KN3O4 (P21/c): theory against experiment

Density
- calculated, DFT (r2SCAN): 2.24 g/cm³
- lab: 2.201 g/cm³
- lab: 2.171 g/cm³

Formation energy
- calculated, DFT (r2SCAN): -0.447 eV/atom
- lab: -264.18 kJ/mol, or -0.34226 eV/atom (formation enthalpy)
- lab: -250 kJ/mol, or -0.324 eV/atom (formation enthalpy)